Computed values

alpha-aluminum oxide, Ge on the Al site, charge -2, spin 1/2, about C3 symmetry, nucleus: Al with 6 O at 1.78 to 2.00 Å, 4.04 Å from the atom with the most spin, mean of 3 alike | DFT-HSE06 (remark: this charge is never the stable one; the isotropic part lacks core polarization) | smallest-magnitude principal component of A(²⁷Al): 2.26 MHz | ²⁷Al principal hyperfine constant Aii (middle in magnitude): 2.70 MHz | largest-magnitude principal component of A(²⁷Al): 3.57 MHz
wurtzite AlN in P63mc, C on N's site, charge +1, spin 1, about C1 symmetry, nucleus: Al with 3 N at 1.86 to 1.89 Å and 1 C at 1.97 Å, 1.97 Å from the atom with the most spin | DFT-HSE06 (remark: the isotropic part lacks core polarization) | smallest-magnitude principal component of A(²⁷Al): -19.7 MHz | ²⁷Al principal hyperfine constant Aii (middle in magnitude): -22.9 MHz | largest-magnitude principal component of A(²⁷Al): -23.3 MHz